{"formula": "YMgO", "sg": "Cmce", "xc": "DFT (r2SCAN)", "ΔE for the lowest-energy site swap of two unlike atoms [eV]": 2.62}
{"formula": "Tc3Co", "sg": "P63/mmc", "case": "(20-21) surface", "xc": "DFT (r2SCAN)", "E_vac − E_F [eV]": 4.9}
{"formula": "Mg3Os2O8", "sg": "C2/m", "case": "(40-1) surface", "xc": "DFT (r2SCAN)", "surface energy [J/m^2]": 1.1}
{"formula": "CsRbSn2O3", "sg": "#166", "case": "(10-17) slab", "xc": "DFT (r2SCAN)", "surface energy [J/m^2]": 0.4}
{"formula": "Lu2InSi2", "sg": "#127", "case": "(310) slab", "xc": "DFT (r2SCAN)", "E_vac − E_F [eV]": 3.7}
{"formula": "Hf3InPbB4", "sg": "#156", "xc": "DFT (r2SCAN)", "weighted surface energy of the Wulff shape [J/m^2]": 0.91, "dominant facet family's share of the equilibrium crystal shape (ECS) area [%]": 70, "flatness of the equilibrium crystal shape": 4.16, "elongation of the Wulff shape": 1, "sphericity of the equilibrium crystal shape": 0.65, "formation energy of a 5 nm nanoparticle [eV atom⁻¹]": -0.580}
{"formula": "Cs2SnGeBr6", "sg": "R3", "case": "(10-11) surface", "xc": "r2SCAN+rVV10", "surface energy [J/m^2]": 0.2}
{"formula": "Bi16Te23", "sg": "#12", "xc": "DFT-PBEsol", "magnetic moment per atom [μB/atom]": 0.0}
{"formula": "Cs3LiAg2TeS2", "sg": "#11", "case": "(001) slab", "xc": "HSE06, as a correction to r2SCAN+rVV10", "ionisation energy calculated with HSE06 [eV]": 1.68, "electron affinity χ of the lowest-energy surface calculated with HSE06 [eV]": -0.39}
{"formula": "LuNb3O6", "sg": "#193", "xc": "DFT (r2SCAN)", "density [g/cc]": 7.29, "formation energy ΔE_cp relative to the most competing phases [meV per atom]": -27, "cohesive energy E_c [eV atom⁻¹]": 7.01}
{"formula": "AcI3 (actinium(III) iodide)", "sg": "#11", "case": "(001) slab", "xc": "r2SCAN+rVV10", "surface energy [J/m^2]": 0.1}
{"formula": "Rh5Ge2Bi", "sg": "#55", "xc": "r2SCAN+rVV10", "bulk modulus B [GPa]": 160}
{"formula": "AgCdZnTe3", "sg": "#12", "xc": "r2SCAN+rVV10", "atomic volume [Å³ per atom]": 30}
{"formula": "Co3GeSi5", "sg": "#164", "xc": "DFT (r2SCAN)", "atomic volume [Å³ per atom]": 13}
{"formula": "GeOF2", "sg": "Pnma", "xc": "r2SCAN+rVV10", "density [g/cc]": 4.71, "cohesive energy E_c [eV atom⁻¹]": 4.45}
{"formula": "Mg2HfNi", "sg": "#63", "xc": "DFT (r2SCAN)", "bulk modulus B [GPa]": 65}